{"compound": "CrSm3BeS7", "space_group": "P6_3, hexagonal", "method": "PBE", "lattice parameter a [Å]": 9.760, "lattice constant c [Å]": 6.054}
{"compound": "SiC", "space_group": "R-3m, rhombohedral", "method": "PBEsol", "lattice parameter a [Å]": 3.080, "lattice constant c [Å]": 15.96, "crystal density [g/cc]": 3.047, "average nearest-neighbor distance [Å]": 1.751, "measured": "SiC (phase not stated): density = 3.21 g/cm³ (platelets)"}
{"compound": "Ba3Nb2VO9", "space_group": "P-3m1", "method": "PBE+U", "lattice parameter a [Å]": 5.853, "lattice constant c [Å]": 7.187}
{"compound": "Ge5SiN8", "space_group": "I-4", "system": "-3% biaxial strain in the (001) plane", "method": "PBE", "lattice parameter a [Å]": 6.628, "lattice constant c [Å]": 6.993, "crystal density [g/cc]": 5.442, "average nearest-neighbor distance [Å]": 1.807, "shortest bond length from Si to its first coordination sphere [Å]": 1.759, "largest Si–ligand distance in the first coordination shell [Å]": 1.759}
{"compound": "Ni3PtSi4", "space_group": "Pm, monoclinic", "method": "PBE", "lattice parameter a [Å]": 5.288, "lattice constant b [Å]": 3.420, "lattice constant c [Å]": 5.765, "crystal density [g/cc]": 7.700, "average nearest-neighbor distance [Å]": 2.323, "interaxial angle β in the conventional cell [°]": 90.21}
{"compound": "Bi2PbTe4", "space_group": "I-4m2, tetragonal", "system": "under an applied pressure of 3 GPa", "method": "PBEsol", "lattice parameter a [Å]": 6.143, "lattice constant c [Å]": 12.15, "crystal density [g/cc]": 8.222, "average nearest-neighbor distance [Å]": 3.045, "measured": "Bi2PbTe4 (trigonal, R-3m) at ambient pressure: density = 7.92 g/cm³"}
{"compound": "ordered Cs0.75Rb0.25", "space_group": "Fm-3m, cubic", "method": "PBEsol", "lattice parameter a [Å]": 11.76, "crystal density [g/cc]": 1.978, "average nearest-neighbor distance [Å]": 5.092, "shortest bond length from Cs to its first coordination sphere [Å]": 5.092, "largest Cs–ligand distance in the first coordination shell [Å]": 5.092}
{"compound": "ordered MgS0.5Se0.5", "space_group": "P3m1, trigonal", "method": "PBE", "lattice parameter a [Å]": 4.138, "lattice constant c [Å]": 13.44, "crystal density [g/cc]": 2.660, "average nearest-neighbor distance [Å]": 2.505}
{"compound": "CoCs2AsI", "space_group": "Ima2, orthorhombic", "method": "LDA", "lattice parameter a [Å]": 6.369, "lattice constant b [Å]": 14.33, "lattice constant c [Å]": 7.437, "crystal density [g/cc]": 5.152, "average nearest-neighbor distance [Å]": 2.789}
{"compound": "Ti3NbSi2Ge2", "space_group": "Pmmm, orthorhombic", "method": "PBEsol", "lattice parameter a [Å]": 3.606, "lattice constant b [Å]": 4.483, "lattice constant c [Å]": 7.515, "crystal density [g/cc]": 5.985, "average nearest-neighbor distance [Å]": 2.596, "shortest bond length from Ti to its first coordination sphere [Å]": 2.572}
{"compound": "Cd3S2Se", "space_group": "P3m1", "method": "PBE", "lattice parameter a [Å]": 4.256, "lattice constant c [Å]": 10.44, "crystal density [g/cc]": 4.871, "average nearest-neighbor distance [Å]": 2.586, "shortest bond length from S to its first coordination sphere [Å]": 2.565, "largest S–ligand distance in the first coordination shell [Å]": 2.588}
{"compound": "GaAlIn3Y3N8", "space_group": "Cm, monoclinic", "system": "+2.4% [001] uniaxial strain", "method": "LDA", "lattice parameter a [Å]": 21.05, "lattice constant b [Å]": 3.224, "lattice constant c [Å]": 5.788, "crystal density [g/cc]": 6.974, "average nearest-neighbor distance [Å]": 2.217, "shortest bond length from Al to its first coordination sphere [Å]": 2.009}